TiN/Al$_{0.67}$Sc$_{0.33}$N/TiN stack in short circuit ((0001)-oriented wurtzite film, Ti-terminated (111) electrodes), 8 cation planes thick, ordered alloy with zigzag chains of the rarer cation, rock-salt TiN strained to fit the film, abrupt single-domain model, with 2/3 N added for each outermost cation at its top interface, polarized toward the top interface, at the interface that the polarization points away from / r²SCAN+rVV10 (remark: not checked against measurements; the electrode is strained by up to 5.6%) / density of atomic contacts across the interface between film-side Sc and electrode-side Ti: 14.5 per nm² / shortest Sc(film)–Ti(electrode) distance: 2.69 Å / average Sc(film)–Ti(electrode) contact distance: 3.18 Å
Ti(N(CH3)2)Cl2 adsorbed on Si-terminated C54-TiSi2(111) / rev-vdW-DF2 / Bader charge on the adsorbate (net): -0.26 e / change in work function due to adsorption of one adsorbate per 1.36 nm²: -0.23 eV / highest harmonic vibrational frequency of the adsorbate: 3031 cm^-1
isolated neutral Cr–Ga atom pair, lowest electronic state identified / scalar-relativistic r²SCAN / E(next) − E(lowest) for the electron configurations found at R = 1.8 Å: 0.64 eV / E(next) − E(lowest) for the electron configurations found at R = 2 Å: 0.31 eV / E(next) − E(lowest) for the electron configurations found at R = 2.2 Å: 0.09 eV / E(next) − E(lowest) for the electron configurations found at R = 2.4 Å: 0.14 eV
gaseous TaI4, name: tantalum tetraiodide / ωB97X-D3(BJ) / E$_{ZPE}$: 0.069 eV / highest harmonic vibrational frequency: 250 cm^-1
amorphous In-Ga-Zn oxide (In:Ga:Zn = 2:2:1), Ga atom (bonded to 4 O; 3.01 Å from the defect) at interstitial H (charge -1; as H on metal; nearest metals In at 1.9 Å, In at 2.0 Å, Ga at 2.8 Å, Ga at 3.0 Å and In at 3.3 Å) / r2SCAN (remark: not checked against measurements; a learned potential made the glass; usually not the lowest form at this charge; without the cell's charged background, about 0.2 eV higher per unit of positive charge; with the core hole its sign may differ) / initial-state Ga 1s core-level binding energy shift relative to the Ga average in the defect-free film: 0.03 eV / Ga 1s BE shift (initial state only, same atom, defective minus pristine): -0.01 eV
pseudomorphic Ta on bare WC(0001), ending in W, 1 monolayer / r²SCAN+rVV10 / electronic work function (EWF): 4.98 eV / minimum first-layer–substrate W distance: 2.75 Å / Bader charge q per atom, first atomic layer: 0.14 e / magnitude of the Hirshfeld spin moment per top-layer atom: 0.00 Bohr magnetons / d-band center of the top layer relative to the Fermi level: 1.09 eV
HCOOH on clean Mo(110), molecular adsorption, coverage 0.89 nm⁻² / r²SCAN+rVV10 in VASP (remark: this method missed its lab check) / adsorption energy E$_{ads}$ (negative = exothermic): -1.95 eV
reaction Al(N(CH3)2)(C2H5)* → Al(N(CH3)2)* + C2H5* on Al/Sc-terminated Al3Sc(111) / r²SCAN+rVV10//rev-vdW-DF2 (remark: the same calculation in rev-vdW-DF2 missed its lab check) / energy barrier for the surface reaction from the adsorbed initial state: 1.32 eV
clean (0001) facet of Ru, reaction Ru(dmbd)(CO)3 → Ru(dmbd)(CO)3* (between the inhibitors; Ru(dmbd)(CO)3 = tricarbonyl(2,3-dimethylbutadiene)ruthenium) at a full inhibitor layer of ethanol (bound by EtOH → C2H5O* + ½ H2; 5.7 per nm²), less one molecule per cell,, lateral cell area 1.57 nm², under 10 Pa of gas / transition-state theory on r²SCAN+rVV10 (remark: not checked against measurements; from a constrained structure, not a true saddle; other bonds change too; the inhibitors move aside, over an unknown barrier; the top may be a constrained point on the way into the layer; with estimated vibrations) / common logarithm of the net per-site reaction rate in s⁻¹ at 150 °C, competition from other reactions ignored: -11.7 / common logarithm of the net per-site reaction rate in s⁻¹ at 250 °C, competition from other reactions ignored: -10.0 / common logarithm of the net per-site reaction rate in s⁻¹ at 350 °C, competition from other reactions ignored: -8.7
Sb_Si at a Si dangling-bond site backed by three C atoms near the SiO$_{2}$/4H-SiC{0001} interface, in the 4H-SiC, 0.8 Å away from interface 1 with SiO$_{2}$, Si face (0001) / HSE06 (remark: one site in one model; this method missed its lab check) / thermodynamic transition level ε(+1/0) relative to the 4H-SiC valence band maximum: 0.37 eV
gas-phase ion-pair formation e⁻ + Ru(CNMe) → Ru⁺ + CNMe⁻ (as loosely held pieces) + e⁻, CNMe: methyl isocyanide / PBE0-D3(BJ)//ωB97X-D3(BJ) (remark: not checked against measurements; an atom's spin-orbit lowering may be too small) / thermodynamic threshold energy at 0 K: 9.56 eV
e + IrI(CO) → I + Ir(CO)+ + 2e (dissociative ionization, gas phase) / r²SCAN-D4//ωB97X-D3(BJ) (remark: not checked against measurements; a ground state's spin is unsure) / thermodynamic threshold energy at 0 K: 11.18 eV
Ni$_{2}$Si in Pnma, orthorhombic, Si_Ni-V_Ni pair / RPBE (remark: not checked against measurements) / complex binding energy for Ni vacancy and Si on Ni's site (positive if bound): 0.25 eV
reaction Ni(cyclo[C(CHCH3)CHCHCHCH])(EtCp)* → Ni(EtCp)* + cyclo[C(CHCH3)CHCHCHCH]* on Si-terminated NiSi2(111) / harmonic transition-state theory on RPBE//rev-vdW-DF2 / base-10 logarithm of the forward reaction rate constant in s⁻¹ at 200 °C: 10.6 / base-10 logarithm of the forward reaction rate constant in s⁻¹ at 300 °C: 10.9 / base-10 logarithm of the forward reaction rate constant in s⁻¹ at 400 °C: 11.2 / base-10 logarithm of the per-site reverse rate constant in s⁻¹ at 300 °C and unit coverages: -4.8
amorphous InGaZnO4 of low density (4.75 g/cm³), Ga atom (bonded to 4 O; 3.52 Å from the defect) at interstitial H (charge -1; as a hydroxyl; nearest metals Zn at 2.6 Å, In at 2.7 Å, Ga at 2.7 Å, Zn at 2.8 Å and Ga at 2.9 Å) / r2SCAN (remark: not checked against measurements; a learned potential made the glass; metals trap two of the electrons, and in HSE06 such forms are almost never as stable as charge +1; includes a lasting rearrangement of the glass; without the cell's charged background, about 0.2 eV higher per unit of positive charge; with the core hole its sign may differ) / initial-state Ga 1s core-level binding energy shift relative to the Ga average in the defect-free film: 0.04 eV / Ga 1s BE shift (initial state only, same atom, defective minus pristine): -0.35 eV
[VCl$_{2}$(H$_{2}$O)$_{4}$] in water, six-coordinate octahedral, total spin 3/2 / ωB97M-V/SMD//B3LYP-D4 with no outer waters / ε$_{HOMO}$: -7.389 eV / LUMO level (possibly a diffuse orbital): 0.478 eV / continuum solvation energy: -138.1 kJ/mol / net dipole moment: 4.70 D
Nb2N in P-31m, dissolved Co, rich limits set by the pure elements or spontaneous vacancies, ignoring other compounds / optB86b-vdW on r²SCAN geometries (remark: not checked against measurements; this route is in doubt) / Q$_{int}$ (equilibrium, Nb-rich, from the most stable site): 2.10 eV / Q$_{int}$ (equilibrium, N-rich, from the most stable site): 3.67 eV
isolated neutral Al–I atom pair, CM-frame energies, classical scattering off the repulsive wall of the lowest electronic state found / scalar-relativistic LDA (remark: not checked against measurements) / transport cross-section σ$_{tr}$ at E = 100 eV: 4.14 Å² / transport cross-section σ$_{tr}$ at E = 300 eV: 2.40 Å² / transport cross-section σ$_{tr}$ at E = 1000 eV: 1.22 Å² / transport cross-section σ$_{tr}$ at E = 3000 eV: 0.575 Å²
O$_{2}$ adspecies on the Si termination of Mo$_{5}$Si$_{3}$(110) / rev-vdW-DF2 (remark: this method missed its lab check on binding energies; some starts fell apart, so it may be short-lived) / Gibbs free energy change on adsorption (harmonic) at 200 °C and 10 Pa: -1.58 eV / Gibbs free energy change on adsorption (harmonic) at 300 °C and 10 Pa: -1.33 eV / Gibbs free energy change on adsorption (harmonic) at 400 °C and 10 Pa: -1.09 eV
aqueous [RuO2F3(H2O)]⁻, distorted octahedral, triplet / B3LYP-D4/C-PCM with no outer waters / highest harmonic vibrational frequency: 3818 cm^-1
amorphous oxide with a metal composition of In:Ga:Zn = 1:1:2, Zn atom (neighbours O at 1.93, 2.02, 2.02 and 2.03 Å; nearest metal Zn at 2.93 Å; 3.92 Å from the defect) at interstitial H (charge +1; as a hydroxyl; nearest metals Zn at 2.3 Å, In at 2.5 Å, Zn at 2.6 Å, In at 2.7 Å and Zn at 3.2 Å) / r2SCAN (remark: such values missed their lab check; a learned potential made the glass) / C_Q(⁶⁷Zn): 17.0 MHz / electric field gradient asymmetry parameter: 0.60
Pd$_{4}$La$_{3}$Si$_{4}$ in Immm, orthorhombic, r2SCAN-relaxed structure, a < b < c / r2SCAN / average Fermi velocity: 4.20 ×10⁵ m/s
migration of H atoms through the bulk rhodium lattice / PBEsol (remark: the same calculation in r2SCAN missed its lab check) / Q$_{d}$, including any defect formation: 0.49 eV
aqueous oxidation of the Si-Si bond of SiH2(OH)-SiH2PH2 (a cluster model of phosphorus-doped silicon) by H2O2, 1 M etchant, +3 explicit H2O, multi-step oxidation / ωB97M-V/C-PCM//B3LYP-D4 (remark: this method missed its lab check) / free energy of activation ΔG$_{act}$ (25 °C, max. rise from reactants or any prior minimum): 89.0 kJ/mol / lg(k/s⁻¹) per bond from Eyring theory at 25 °C and c(etchant) = 1 mol/L: -2.8
Ti$_{3}$AlC(001)/amorphous HfO$_{2}$/Ti$_{3}$AlC(001), Hf atom (bonded to 5 O at 1.96 to 2.15 Å; 5.4 Å into the amorphous HfO2 from the electrode's outer plane) in a stack / r2SCAN (remark: one small model of the interface; the stack's own moments are left out) / topological (Bader) charge of Hf in the ground state: 2.63 e
BH$_{2}$Cl on Ir(111) / optB88-vdW//rev-vdW-DF2 (remark: the same calculation in rev-vdW-DF2 missed its lab check on binding energies) / Gibbs free energy change on adsorption (harmonic) at 200 °C and 10 Pa: -0.68 eV / Gibbs free energy change on adsorption (harmonic) at 300 °C and 10 Pa: -0.43 eV / Gibbs free energy change on adsorption (harmonic) at 400 °C and 10 Pa: -0.17 eV
hydroxylated α-Al2O3(0001), with 15.3 bridging OH per nm², band of the bend of OH bonded to two Al and Hf (mixed with the bend of OH bonded to two Al; the highest in wavenumber of 3 such; one mode per cell) at the reacting site after the step O-H* + Hf(OMe)4 → O-Hf(OMe)3* + MeOH, 1.4 nm² cell / r²SCAN+rVV10 (remark: such values missed their lab check in r2SCAN+rVV10; the product may have lower forms) / harm. freq.: 1001 cm^-1 / harmonic wavenumber after deuteration (H → D): 753 cm^-1
isolated neutral Li–Pb atom pair, lowest electronic state found, relative to the separated-atom limit / scalar-relativistic MP2 (remark: not checked against measurements) / two-body interaction energy at 0.125 Å separation: 10060.1 eV / two-body interaction energy at 0.15 Å separation: 7135.3 eV / two-body interaction energy at 0.2 Å separation: 3971.3 eV / two-body interaction energy at 0.25 Å separation: 2464.2 eV / two-body interaction energy at 0.3 Å separation: 1637.2 eV / two-body interaction energy at 0.35 Å separation: 1127.8 eV
gaseous GaH2(AsH3), name: (arsine)dihydridogallium / CCSD(T)//ωB97X-D3(BJ) (remark: not checked against measurements) / vertical ionization potential: 6.79 eV / adiabatic ionization potential: 5.95 eV / EA_vert: 0.60 eV / adiabatic electron affinity EA_ad: 1.12 eV / anion VDE: 1.49 eV
amorphous oxide with a metal composition of In:Ga:Zn = 2:1:1, O atom (bonded to 1 In, 1 Ga and 1 Zn; 2.92 Å from the defect) at an O vacancy holding one H (charge +1; as H on metal; the missing O was bonded to 4 In; nearest metals In at 2.0 Å, In at 2.3 Å, In at 2.5 Å, In at 2.7 Å and In at 3.6 Å) / HSE06 on r²SCAN geometries (remark: such values missed their lab check; a learned potential made the glass) / NQCC C_Q for ¹⁷O: 2.50 MHz
the gas-phase oxidative addition PtCl2(CO)2 + HCl → PtHCl3(CO)2 / ωB97M-V//ωB97X-D3(BJ) (remark: this method missed its lab check on transition metals' reaction enthalpies) / ΔH of reaction at 298 K: 113.0 kJ/mol / reaction Gibbs energy Δ$_{r}$G at 100 °C and 1 bar: 163.4 kJ/mol / reaction Gibbs energy Δ$_{r}$G at 200 °C and 1 bar: 177.3 kJ/mol / reaction Gibbs energy Δ$_{r}$G at 300 °C and 1 bar: 191.2 kJ/mol / reaction Gibbs energy Δ$_{r}$G at 400 °C and 1 bar: 205.0 kJ/mol
SiC in F$\bar{4}$3m, cubic, interstitial H at the core of the pure-edge Lomer dislocation with C core atoms, Burgers vector 1/2⟨110⟩, line along ⟨110⟩, glide plane (001), core structure: 5/7 ring, one defect per 12.3 Å of line / r2SCAN (remark: this method missed its lab check in Si; the crystal between the cell's cores is strongly sheared) / binding energy to the dislocation in charge state +1 (positive = attractive): 1.31 eV / binding energy to the dislocation in charge state -1 (positive = attractive): 1.12 eV